DFT results

interstitial chlorine just below the aluminum-terminated (110) surface of Al3Ta, 1.4 Cl atoms/nm², lowest-energy site 2.15–5 Å below the surface | rev-vdW-DF2 (remark: this method missed its lab check on pure metals; metastable, as a structure with a displaced host atom lies over 1 eV lower) | solution energy E_sol of Cl relative to HCl(g) − ½ H2(g) (E_sol < 0 exothermic): 5.12 eV | energy relative to adsorbed Cl: 6.71 eV
interstitial sulfur impurity just beneath the (110) face of molybdenum, 1.8 S atoms/nm², lowest-energy site 2.15–4.3 Å below the surface | rev-vdW-DF2 (remark: this method missed its lab check on pure metals; metastable, as a structure with a displaced host atom lies over 1 eV lower) | S incorporation energy referenced to gaseous H2S minus H2 (negative means exothermic): 4.09 eV | energy relative to adsorbed S: 7.19 eV
interstitial boron impurity just beneath the (111) face of rhodium, B in its lowest-energy position at depths up to 2.15 Å, 1.8 atoms nm⁻² | r2SCAN+rVV10 on rescaled rev-vdW-DF2 geometries (remark: the same calculation in rev-vdW-DF2 missed its lab check on pure metals; the slab may have a lower magnetic state) | formation energy of absorbed B from gas-phase BH3 with 3/2 H2(g) as by-product (negative means exothermic): -1.57 eV | energy relative to adsorbed B: -0.21 eV
subsurface interstitial H under the Si-terminated Mo3Si(110) surface, 1.5 H atoms/nm², most stable site up to 2.15 Å deep | r2SCAN+rVV10 on rescaled rev-vdW-DF2 geometries (remark: the same calculation in rev-vdW-DF2 missed its lab check on pure metals) | absorption energy of H relative to ½ H2(g) (negative = exothermic): 0.71 eV | energy relative to adsorbed H: 0.79 eV
interstitial hydrogen just below the aluminum-terminated (100) surface of RuAl, 1.4 H atoms/nm², lowest-energy site 2.15–4.3 Å below the surface | RPBE on rescaled rev-vdW-DF2 geometries (remark: the same calculation in rev-vdW-DF2 missed its lab check on pure metals) | absorption energy of H relative to ½ H2(g) (negative = exothermic): 0.53 eV | energy relative to adsorbed H: 0.68 eV
interstitial hydrogen impurity just beneath the (100) face of iridium, H in its lowest-energy position at depths up to 2.15 Å, 1.7 atoms nm⁻² | rev-vdW-DF2 (remark: this method missed its lab check on pure metals; the real surface reconstructs, unlike this one) | absorption energy of H relative to ½ H2(g) (negative = exothermic): 1.10 eV
subsurface interstitial S under the Si-terminated CoSi2(111) surface, 2.0 S atoms/nm², most stable site up to 2.58 Å deep | RPBE on rescaled rev-vdW-DF2 geometries (remark: the same calculation in rev-vdW-DF2 missed its lab check on pure metals; the thin clean slab is slightly more stable with its upper planes slid; metastable, as a structure with a displaced host atom lies over 1 eV lower) | S incorporation energy referenced to gaseous H2S minus H2 (negative means exothermic): 3.72 eV | energy relative to adsorbed S: 4.40 eV
subsurface interstitial B under the Ru/Si-terminated CsCl-type RuSi(110) surface, 1.4 B atoms/nm², most stable site up to 2.15 Å deep | rev-vdW-DF2 (remark: this method missed its lab check on pure metals; a host atom moved far off its site) | formation energy of absorbed B from gas-phase BH3 with 3/2 H2(g) as by-product (negative means exothermic): 0.06 eV | energy relative to adsorbed B: 0.16 eV
interstitial chlorine impurity just beneath the (111) face of platinum, 2.1 Cl atoms/nm², lowest-energy site 2.15–4.3 Å below the surface | r2SCAN+rVV10 on rescaled rev-vdW-DF2 geometries (remark: the same calculation in rev-vdW-DF2 missed its lab check on pure metals; a host atom moved far off its site) | solution energy E_sol of Cl relative to HCl(g) − ½ H2(g) (E_sol < 0 exothermic): 4.17 eV | energy relative to adsorbed Cl: 4.83 eV
interstitial oxygen just below the Ni/Si-terminated (111) surface of NiSi, axes b < a < c, 1.3 O atoms/nm², most stable site 2.15 to 4.3 Å deep | r2SCAN+rVV10 on rescaled rev-vdW-DF2 geometries (remark: the same calculation in rev-vdW-DF2 missed its lab check on pure metals) | O incorporation energy referenced to gaseous H2O minus H2 (negative means exothermic): 1.83 eV | energy relative to adsorbed O: 3.29 eV
interstitial phosphorus just below the silicon-terminated (111) surface of C54-phase TiSi2, axes a < b < c, 1.5 P atoms/nm², most stable site 2.15 to 4.3 Å deep | r2SCAN+rVV10 on rescaled rev-vdW-DF2 geometries (remark: the same calculation in rev-vdW-DF2 missed its lab check on pure metals; the clean surface is partly reconstructed; metastable, as a structure with a displaced host atom lies over 1 eV lower) | formation energy of absorbed P from gas-phase PH3 with 3/2 H2(g) as by-product (negative means exothermic): 2.66 eV | energy relative to adsorbed P: 3.41 eV
subsurface Cl interstitial at the Al-terminated θ-CuAl2(001) surface, Cl in its lowest-energy position at depths up to 2.15 Å, 1.4 atoms nm⁻² | RPBE on rescaled rev-vdW-DF2 geometries (remark: the same calculation in rev-vdW-DF2 missed its lab check on pure metals) | solution energy E_sol of Cl relative to HCl(g) − ½ H2(g) (E_sol < 0 exothermic): 2.72 eV | energy relative to adsorbed Cl: 4.01 eV